Simulation summary

Ge3 Pt1 S7 Zr1 (I4mm) | DFT (PBE) (remark: doubtful: the average over energy may be far from the value at the Fermi level itself, and can even change the other way) | density of states within about 0.4 eV of the Fermi level: 0.260 states/eV per atom
N3 Nb1 W1 Zr1 (I4mm) | DFT (PBEsol) | density of states within about 0.4 eV of the Fermi level: 0.486 states/eV per atom